Computed values

We ran r2SCAN+rVV10//rev-vdW-DF2 on CH adsorbed on Ni/Si-terminated NiSi(111) precovered with 10.4 Si per nm² (1.16 nm² cell) (remark: the same calculation in rev-vdW-DF2 missed its lab check on clean surfaces) and found that its formation energy with CH4(g) and H2(g) as reference states is 0.30 eV and its change in adsorbate binding energy from the clean surface (positive = weakened, negative = strengthened) is -0.64 eV.